r²SCAN+SOC predicts that WRuN (P4/nmm, #129) has a DOS near E_F (about ±0.2 eV) of 0.675 states/eV per atom.